{"formula": "PdNi3GeSi3", "sg": "#6", "case": "biaxially strained by -2.25% in the (100) plane", "xc": "PBE", "density of states N(E) averaged over approximately E_F ± 0.2 eV [states/eV per atom]": 0.291, "energy difference ΔE with respect to the unstrained lattice [meV per atom]": 8.951, "average in-plane stress (tensile positive) [GPa]": -4.380}